[ωB97M-V/C-PCM//B3LYP-D4] the aqueous oxidation of the Si-Si bond of SiH3-SiH3 (a cluster model of silicon) by H2O2, 6 further explicit waters, etchant at 1 mol/L, an alternative to the lowest path found, one-step oxidation (remark: this method missed its lab check): largest free energy barrier at 25 °C measured from the reactants or any preceding minimum = 140.1 kJ mol⁻¹
[r2SCAN ΔSCF on r2SCAN+rVV10 geometries] adsorbate-free Ru(0001), C atom (bonded to H and 2 C, and to Ru of the surface; C-C 1.44 to 1.46 Å, C-surface Ru 2.24 Å) of intact adsorbed Ru(acac)3, coverage 0.63 per nm² (remark: not checked against measurements; partly dissociated, with a bond stretched by over 18%): XPS chemical shift of C 1s vs. C bonded to 4 H in CH4(g) (adsorbate-free surface work function added) = -1.56 eV, carbon 1s chemical shift (initial-state part, relative to carbon bonded to 4 H in CH4 vapour, after adding the work function of the surface without adsorbates) = 2.63 eV, final-state (FS) term of the C 1s CLS (ref. C bound to 4 H in CH4 gas, adsorbate-free surface WF added) = -4.19 eV